DFT results

Q: What does LAK on r2SCAN geometries give for an In atom (bonded to 6 O; 3.87 Å from the defect) at interstitial H (charge -1; as H on metal; nearest metals Ga at 1.8 Å, Zn at 1.8 Å, Zn at 2.0 Å, Ga at 2.7 Å and In at 3.5 Å) in a-InGaZnO4 (cooling rate 270 K/ps) (remark: such values missed their lab check, which had only other elements; a learned potential made the glass; usually not the lowest form at this charge)?
A: The C_Q(¹¹⁵In) is 185 MHz.